r2SCAN+rVV10 predicts that rhombohedral TlNbCl₆ (R3̄) has an energy of formation of -1.52 eV/atom. derived from HSE06 and from r2SCAN's bands fitted to HSE06's (with spin-orbit coupling) gives NaLuSe2 (R-3m) a calculated band gap with spin-orbit coupling of 2.54 eV. r2SCAN+rVV10 gives RbBaScBr6 (P21) a change of the mean refractive index with pressure of 63.22 10⁻³ per GPa, a largest acousto-optic figure of merit for longitudinal sound of 120.5 10⁻¹⁵ s³/kg and a largest Brillouin figure n⁷p²/ρv of 724.2 10⁻⁹ m² s/kg. hybrid DFT (HSE06) predicts that trigonal Ba₄Zn(PO₄)₃ (P3̄m1) has a calculated band gap of 4.25 eV. Experimentally, KBr (NaCl type, Fm-3m) has a density of 2.75 g/cm³ (293 K, X-ray) and a cohesive energy of 3.08 eV per atom. DFT (r2SCAN) predicts that B2 potassium bromide has a density of 3.14 g/cm³ and a cohesive energy of 3.03 eV/atom. r2SCAN+rVV10 gives orthorhombic Cs₂Pt₃Se₄ (Fmmm) a hole mass in the heaviest direction of 1.77 mₑ, a holes' distance to the next band at their edge of 0.53 eV, an electrons' least distance to the next band, among the states near their edge of 0.30 eV, a holes' least distance to the next band, among the states near their edge of 0.32 eV and a mean mass of the heavier carrier of 1.02 mₑ. r2SCAN+rVV10 gives BHS (R3m) an energy of formation of -0.39 eV/atom. G0W0 with spin-orbit coupling gives tetragonal Na₂MgSnTe₄ (I4̄2m) a calculated band gap of 2.02 eV. DFT (r2SCAN) predicts that Na2Zn3As2Te (P63mc) has an electronic permittivity by r2SCAN of 8.78. rev-vdW-DF2 gives Tl2BrF (R-3m) a density of 7.49 g/cm³ and an energy above competing phases of 35 meV/atom. r2SCAN+rVV10 gives filled Re3B-type V₃PN a volume of 10.9 Å³/atom. derived from HSE06 and from r2SCAN's bands fitted to HSE06's (with spin-orbit coupling) predicts that rhombohedral Pb₂InTaO₆ (lead indium tantalate) (R3) (temperature: 300, bands: hse06, carriers: holes, doping: 19) has a calculated band gap with spin-orbit coupling of 3.79 eV.